Simulation summary

Ga2Al2AsSb3 (R3m), v_{Sb}^{×} (site 3 of 3), 32-atom simulation cell by GGA-PBEsol → calculated gap between filled and empty levels 0.000 eV
Pb2CuTeO6 (I4/m), N_{O} (1-fold site), 1 in every 30 substituted by HSE → calculated gap between filled and empty levels 0.000 eV, net spin moment of the cell 6 μB, largest spin moment on one atom 0.771 μB
SnGeSi10 (Cm), v_{Si}^{×} (site 2 of 6), 36-atom simulation cell by DFT-LDA → calculated gap between filled and empty levels 0.000 eV
In3GaAl2P6 (P-4m2), Al_{i}^{×}, 24-atom simulation cell by r²SCAN+D3(BJ) → calculated gap between filled and empty levels 0.000 eV
WMoS3Se (P3m1), Re substituting for Mo, 1 in 4 by PBE+D3(BJ) → calculated gap between filled and empty levels 0.000 eV
SrPbTi2O6 (Pmm2), N_{O} (site 2 of 4), 8.33% N-doped by HSEsol → calculated gap between filled and empty levels 1.242 eV, net spin moment of the cell 1 μB, largest spin moment on one atom 0.504 μB
CrMnO4 (P2_1/m), N_{O} (next to 2 Cr and 1 Mn), 6.25% N-doped by DFT-LDA → calculated gap between filled and empty levels 0.000 eV
ScCuOTe (Pmm2) by GGA-PBE → calculated gap between filled and empty levels 0.000 eV